DFT results

1. tetragonal MgK₂H₄ in I4/mmm: DFT-r2SCAN shear modulus 18.8 GPa, Young's modulus 45.0 GPa, Poisson ratio 0.19, density 1.63 g/cm³, hydrostatic bulk modulus 24.4 GPa, universal anisotropy index 0.36
2. SrRuRh2Ga4 in R-3m: DFT-r2SCAN shear modulus 54.9 GPa, Young's modulus 140 GPa, Poisson ratio 0.27, density 7.88 g/cm³, hydrostatic bulk modulus 96.4 GPa, universal anisotropy index 0.91